DFT results

crystal, symmetry, case, theory, remark, result
a single Sb adatom on Hf(0001), -, -, r²SCAN+rVV10, this method missed its lab check on barriers; the slab's magnetism may be an artefact, minimum activation energy for surface diffusion by hopping 0.102 eV
amorphous oxide with a metal composition of In:Ga:Zn = 2:1:3, -, "Zn atom (bonded to 4 O; 3.66 Å from the defect) at an O vacancy (charge +2; the missing O was bonded to 1 In, 1 Ga and 2 Zn; nearest metals Zn at 2.1 Å, Zn at 2.3 Å, In at 2.4 Å, Ga at 2.4 Å and Zn at 3.3 Å)", LAK on r²SCAN geometries, such values missed their lab check; a learned potential made the glass, ⁶⁷Zn quadrupolar coupling constant C_Q 16.4 MHz
RP Ba4Zr3O10, -, "(001) film at +2% biaxial strain, space group Cmce", DD-PBE0 on r²SCAN+rVV10 geometries, not checked against measurements, calculated VBM–CBM gap 4.95 eV
CdTe (F-43m) with Cu on 3.12% of the Cd sites (4.5×10²⁰ cm⁻³), -, "periodic array of neutral dopants, at the undoped r2SCAN+rVV10 lattice, no spin-orbit coupling", r2SCAN meta-GGA, not checked against measurements, doping-induced shift of the lowest VBM-derived level -0.405 eV; VBM spectral weight (lowest split component) 12 %; energy shift upon doping of the second-lowest component of the split valence band maximum 0.127 eV; second-lowest-sublevel spectral weight of the split valence band edge Ev 86 %
NTi, Fm-3m, "periodically ordered alloy containing 1 F_N per 8 N lattice sites, neutral Ti8N7F cell of symmetry Fm-3m, in tension along [100], other stresses relaxed", r2SCAN meta-GGA, -, E_strain at tensile strain ε = 15% 171.9 meV per atom; E_strain at tensile strain ε = 17.5% 209.3 meV per atom
a-InGaO (In:Ga = 1:5), -, "In atom (bonded to 5 O at 2.06 to 2.41 Å), defect-free, quenched sample 4", r2SCAN meta-GGA, "such values missed their lab check, which had only other elements; a learned potential made the glass", indium-115 quadrupolar coupling C_Q 137 MHz; quadrupole asymmetry parameter η 0.71
amorphous Ga-Zn oxide (Ga:Zn = 5:1), -, "O atom (neighbours Ga at 1.85 Å (which has 4 O), Ga at 1.96 Å (4 O), Zn at 2.01 Å (4 O), Ga at 2.25 Å (5 O); 3.12 Å from the defect) at an O vacancy (charge +2; the missing O was bonded to 1 Ga and 2 Zn; nearest metals Ga at 2.3 Å, Zn at 2.9 Å, Ga at 2.9 Å, Zn at 2.9 Å and Ga at 3.3 Å), 1 eV broadening, energy scale calibrated to ZnO's measured peak", r²SCAN with half a core hole, such values missed their lab check; a learned potential made the glass, "O K-edge XANES onset energy at σ = 0.25 Mb 532.88 eV; centroid energy of the O K-edge absorption spectrum between 528 and 548 eV 539.34 eV; O K-edge XANES peak energy (peak 1 of 4) 535.2 eV; energy of the 2nd of 4 peaks in the O K-edge XANES 538.5 eV; O K-edge absorption peak energy (3rd of 4 peaks) 541.1 eV; E_peak (O K-edge XAS, peak 4 of 4) 544.3 eV"
"V_O filled by one H in amorphous In-W-O, In:W = 5:1", -, "Fermi level at the conduction band minimum, against ½O2 and ½H2", r2SCAN meta-GGA, "a learned potential made the glass; not checked against measurements; single trapped electrons weren't searched, and may be lower in hybrids", formation energy spread (1σ) over sites at charge +1 0.40 eV
"Ga-site-doped GaN (P63mc, [Ti]/([Ti]+[Ga]) = 6.25%, N_Ti = 2.7×10²¹ cm⁻³)", -, "periodic array of neutral dopants, at the undoped r2SCAN lattice, a competing form, site symmetry 3m", r2SCAN meta-GGA, not checked against measurements, energy relative to the preferred form with site symmetry m 0.05 eV; mean bond distance between the titanium atom and its first neighbours 1.983 Å; shortest Ti nearest-neighbor distance 1.974 Å; d_max(Ti–NN) 2.011 Å; distance of Ti from the ideal lattice position 0.03 Å; M_tot per dopant 0.90 μB
β-Si3N4, P63/m, "Hf on Si's site next to interstitial O, net spin 0 μB at charge 0 and 1 μB at charge -1", r2SCAN meta-GGA, "a lower electronic state was found; one charge is never the lowest (negative U); the carrier changes its orbital on the way; one vibration describes it poorly; from an extrapolated curve; such barriers missed their lab check, and real ones can be far lower", "classical activation energy for electron capture at charge 0, from the CC diagram 0.07 eV"
"aminated monoclinic HfO2(001), with 3.8 bridging NH2 and 3.8 bridging OH per nm²", -, "O atom (bonded to H and C; donating an H bond to O) of intact adsorbed hexafluoroacetylacetone (enol), coverage 0.95 per nm²", PBEsol ΔSCF on r²SCAN+rVV10 geometries, "not checked against measurements; the surface is metastable, as it has a lower form; at best metastable, as a reacted form is lower; a bond of the surface opens", O 1s core-level shift (CLS) vs. O bonded to H and C in gas-phase Hhfac -2.98 eV
HfF4(100), -, "reaction Hf* + F* + Hdmae(g) → Hf(dmae)* + HF(g) (dmae = 2-dimethylaminoethoxide) at a top Hf atom (originally bonded to 6 F), 1.52 nm² cell", ωB97M-V//r²SCAN+rVV10, not checked against measurements, reaction energy for uptake of the ligand -1.28 eV